Experimentally, SnS2 (P-3m1) has a formation enthalpy of -167 kJ/mol, or -0.577 eV/atom (298 K). When SnS2 in Fd-3m is calculated with PBE, the energy of formation is -0.36 eV per atom.
As measured, NTa2 (phase not stated) has a formation enthalpy of -270.9 kJ/mol, or -0.9359 eV/atom (298 K). When NTa2 in P-3m1 is calculated with PBE, the energy of formation is -0.81 eV per atom.
We ran PBE on AlCCrTi in P-3m1 and found that its energy of formation is -0.47 eV per atom.
We ran PBEsol on CoPRe in Pnma and found that its energy of formation is -0.44 eV per atom.
We ran PBE on AlO3Sc in R32 (remark: doubtful: it includes the strain energy of another functional's geometry) and found that its energy of formation is -3.17 eV per atom.
When ordered AlP0.8As0.2 in R3m is calculated with PBE, the energy of formation is -0.60 eV per atom.
When K2Pd3Te4 in Fddd is calculated with MACE-MPA-0 (machine-learned potential), the energy of formation is -0.63 eV per atom.
We ran PET-OMat-S (machine-learned potential) on CoGa2 in P4/mmm and found that its energy of formation is -0.22 eV per atom.
We ran r2SCAN on SnSiC2 in P63mc (remark: doubtful: it includes the strain energy of another functional's geometry) and found that its energy of formation is 0.35 eV per atom.
When Al4LaO12Y3 in Im-3m is calculated with PBE, the energy of formation is -3.19 eV per atom.
We ran PBEsol on ClNaO6Sr2 in Fm-3m and found that its energy of formation is -1.42 eV per atom.
When a sheet of HfSn2TeSe5 is calculated with PBEsol, the energy of formation is -0.56 eV per atom.
We ran PW91 on InO7ScSi2 in C2 and found that its energy of formation is -2.84 eV per atom.
We ran SevenNet-0 (machine-learned potential) on Ge3Si2Sn in I-4m2 and found that its energy of formation is 0.03 eV per atom.
When Cs2Pd2PtSe4 in Fmmm is calculated with rev-vdW-DF2, the energy of formation is -0.70 eV per atom.
When a two-dimensional (2D) nanosheet of PtSeTe in P3m1 (1L nanosheet) is calculated with rev-vdW-DF2, the energy of formation is -0.22 eV per atom.